## polar orthorhombic (Pca21) HfO2 with La on 12.5% of the cation sites and W on 6.25% of the cation sites, stress-free, one quasi-random Hf26La4W2O64 cell
r²SCAN+rVV10 results
remark: not checked against measurements
Hill bulk modulus: 183 GPa
Hill shear modulus: 89 GPa

## P21/c monoclinic Hf₀.₅Zr₀.₅O₂ with 6.25% Gd and 6.25% Sc cation-site substitution and 3.12% compensating O-site vacancies, relaxed lattice parameters and positions (zero stress), one Hf₁₄Zr₁₄Gd₂Sc₂O₆₂ SQS, no configurational averaging
r²SCAN+rVV10 results
remark: not checked against measurements
Hill bulk modulus: 200 GPa
Hill shear modulus: 88 GPa